Q: What does r2SCAN+rVV10 give for SnSeS (Pmn21)?
A: The hole density of states mass is 1.7 m_e, the effective density of valence states at 300 K is 5.7e+19 per cm³ and the distance to the next valence band is 0.11 eV.

Q: What does r²SCAN give for orthorhombic Y6PtZn5 (Cmmm)?
A: The mean Bader charge (Y) is 1.54 e, the mean Bader charge (Pt) is -2.39 e and the mean Bader charge (Zn) is -1.37 e.